Calculated properties

Q: What does DFT (PBEsol) give for SrCa3Ge2O8 (space group Pm) (on the lattice of SrCa3Sn2O8) (remark: without LO-TO splitting)?
A: The top optical phonon is 611 cm⁻¹.

Q: What does DFT (PBEsol) give for PbSi3C3Sn (space group Pm) (-1% biaxial strain in the (001) plane) (remark: without LO-TO splitting)?
A: The top optical phonon is 849 cm⁻¹.